Simulation summary

formula; symmetry; case; method; remark; result
ZrNi2Sb; P6_3/mmc; Al incorporated on the Ni sublattice (AlNi), 1 in 16; r2SCAN; -; "a-axis lattice constant 4.215 Å; lattice constant c 8.369 Å; average of the 11 shortest interatomic distances from the doping site 2.755 Å; ΔV/V (per-atom volumes) 1.842 %"
AgBrCl; Cm; sheet, 2 layers; HISS; -; electronic DOS in a window of about ±0.2 eV centered on the Fermi energy 0.593 states/eV per atom
In7Te10; R32; Ni incorporated on the In sublattice (NiIn) (site 1 of 3), 1 in 14; HSE06; -; "theoretical gap between the highest occupied and lowest unoccupied levels 0.183 eV; largest on-site spin moment 1.057 Bohr magnetons"
V2O5; P-1; Re incorporated on the vanadium sublattice (Re_V) (5-fold site), 1 in 8; DD-PBE0; -; "theoretical gap between the highest occupied and lowest unoccupied levels 1.270 eV; total magnetic moment per cell 2 Bohr magnetons; largest on-site spin moment 0.875 Bohr magnetons"
Sc2ZnO4; R3m; neutral Zn-on-Sc antisite (4-fold site), 28-atom cell; r2SCAN+D3(BJ); -; "total magnetic moment per cell 1 Bohr magnetons; largest on-site spin moment 0.120 Bohr magnetons"
TaMo2ReSe8; Pmm2; neutral Se vacancy (next to 2 Mo and 1 Re), 24-atom cell; PBEsol+DMFT; -; "long-time d-shell moment in the paramagnet (maximum over sites) 0.274 Bohr magnetons; maximum equal-time d-shell moment 1.825 Bohr magnetons"
SrRh4P3; P4/mmm; S incorporated on the P sublattice (SP) (4-fold site), 1 in 12; vdW-DF3-opt1; -; ΔE_sub 0.19 eV
Mg2YCu9; R-3m; -; r2SCAN; -; "a-axis lattice constant 4.976 Å; lattice constant c 23.93 Å"
La2YIn3S6; C2/m; -; HSE06; -; V/N 27.9 Å3/atom
Na3LuCl6; R3; neutral Na vacancy (site 2 of 3), 30-atom cell; r2SCAN+D4; -; "total magnetic moment per cell 0.997 Bohr magnetons; largest on-site spin moment 0.161 Bohr magnetons"
In3AlAs2Sb2; P1; neutral Al monovacancy (VAl), 32-atom cell, from the pure elements; PET-OMat-S (machine-learned potential); -; defect formation energy 2.59 eV
VSnS2Se2; P2/m; -; r2SCAN+D3(BJ); -; "electronic DOS in a window of about ±0.2 eV centered on the Fermi energy 0.522 states/eV per atom; spin polarisation of the electronic states near the Fermi level 68.39 %; largest on-site spin moment 1.302 Bohr magnetons"
YPt2Al; R-3m; -; MS-PBEl; -; "electronic DOS in a window of about ±0.2 eV centered on the Fermi energy 0.477 states/eV per atom; average electron speed at the Fermi level 6.393 10⁵ m/s"
Sr6SiSn2; P-62m; -; LDA; doubtful: it includes the strain energy of another functional's geometry; formation energy -0.63 eV per atom
La2Pt3AuSi4; P-4m2; neutral interstitial La (La_i), 30-atom cell, from the pure elements; PBEsol; -; defect formation energy 4.61 eV
(100)-oriented CoPdNi2 surface; I-4m2; 3.6 Å film; PBEsol+DMFT; -; "long-time d-shell moment in the paramagnet (maximum over sites) 1.794 Bohr magnetons; maximum equal-time d-shell moment 1.928 Bohr magnetons"
Pd2Ni; I4/mmm; -; PBEsol; without LO-TO splitting; maximum zone-center phonon frequency (no LO-TO splitting) 239 cm⁻¹
In2F3; C2/m; (010) surface, 8.6 Å film; HSE06; -; theoretical energy gap 2.36 eV
Mo2VSe6; Cm; sheet, 1 layer; HSE06; -; valence band maximum below the vacuum level 5.78 eV
Nb3Au2; I4/mmm; -; HSE06; -; electronic DOS in a window of about ±0.4 eV centered on the Fermi energy 0.495 states/eV per atom
(10-10)-oriented PdPtSb2 surface; P-3m1; 3.6 Å film; r2SCAN; -; surface energy 0.68 J/m^2
In4GaP3Sb2; I-4m2; -; HISS; -; "theoretical largest spacing between adjacent energy levels near the Fermi level 0.827 eV; theoretical gap between the highest occupied and lowest unoccupied levels 0.827 eV"
delta-Pd2Al3; P-3m1; Sn incorporated on the Pd sublattice (SnPd), 1 in 18; AM05; -; electronic DOS in a window of about ±0.4 eV centered on the Fermi energy 0.222 states/eV per atom
(001)-oriented Na5BrI4 surface; I4/mmm; 15.8 Å film; optPBE-vdW; -; valence band maximum below the vacuum level 6.17 eV
KCrOsO6; P312; -; r2SCAN; not the ground state; V/N 14.7 Å3/atom
PtAuAgZn; P4mm; Fe incorporated on the Pt sublattice (FePt), 1 in 8; r2SCAN; -; ΔE_sub 1.13 eV
SrZnGa; Imm2; neutral Ar interstitial (Ar_i), 24-atom cell, from the pure elements; r2SCAN+SOC; doubtful: it includes the strain energy of another functional's geometry; defect formation energy 3.69 eV
Ir5Rh4; Immm; (001) surface, 22.8 Å film; rev-vdW-DF2; doubtful: it includes the strain energy of another functional's geometry; surface energy 3.29 J/m^2
Rh14CuAl; P4/mmm; -; HISS; -; electronic DOS in a window of about ±0.4 eV centered on the Fermi energy 0.678 states/eV per atom
TiCu2Al; Fm-3m; Zr incorporated on the Cu sublattice (ZrCu), 1 in 16; r2SCAN; -; electronic DOS in a window of about ±0.4 eV centered on the Fermi energy 0.509 states/eV per atom
(110)-oriented Nb2Rh3Zn surface; P4/mmm; 4.1 Å film; r2SCAN; -; "average distance from each atom to its closest neighbor 2.553 Å; film thickness (nucleus to nucleus) 2.320 Å; minimum atomic pair distance r_min 2.520 Å"
In3Al2AsSb4; C2; neutral In-on-Sb antisite (InSb) (next to 1 Al and 3 In), 30-atom cell, from the pure elements; N12; doubtful: it includes the strain energy of another functional's geometry; defect formation energy 1.90 eV